First-principles data

Crystal	System	Theory	Remark	Stable charge with the Fermi level at the VBM of amorphous InGaZnO4 [e]	Stable charge with the Fermi level at the CBM of amorphous InGaZnO4 [e]
an O vacancy near the interface of amorphous SiO2 on amorphous InGaZnO4 (model 2)	1.2 Å into the amorphous InGaZnO4 from interface 1	TASK	one site in one model; shallow levels aren't counted; the defect moves or rebonds away from this site; a nearby site is lower; a lower structure may be missing	2	0.00